At the mBJ level, MnSO4 [Cmcm] (spins ferromagnetic) shows a largest atomic spin magnetic moment of 4.637 Bohr magnetons. When MnSO4 (orthorhombic, Cmcm) is measured, the ordered moment is 4.8 μB (for Mn, 4.2 K).
At the AM05 level, MnGeO3 [R-3, rhombohedral] (in the MnSnO3 lattice) shows a magnetization M of 0.00 μB per atom.